Calculated properties

## MgLiBi [F-43m]
GGA-PBE results
remark: doubtful: the cell's symmetry or starting geometry may have kept it from a lower structure
average nearest-neighbour interatomic distance: 2.839 angstrom
minimum interatomic distance: 2.839 angstrom

## ordered CuIn0.5Al0.5O2(10-10) [P-3m1], 10.6 Å film
GGA-PBEsol results
average nearest-neighbour interatomic distance: 1.880 angstrom
height difference between the highest and lowest nuclei in the film: 10.42 angstrom
minimum interatomic distance: 1.827 angstrom

## ordered Zr0.5Ti0.5N(11-20) [P-6m2], 4.6 Å film
r²SCAN results
average nearest-neighbour interatomic distance: 2.020 angstrom
height difference between the highest and lowest nuclei in the film: 3.037 angstrom
minimum interatomic distance: 1.928 angstrom

## HfZrO4 [Pmmn], (100) surface, 3.6 Å film
GGA-PBEsol results
average nearest-neighbour interatomic distance: 1.980 angstrom
height difference between the highest and lowest nuclei in the film: 1.911 angstrom
minimum interatomic distance: 1.975 angstrom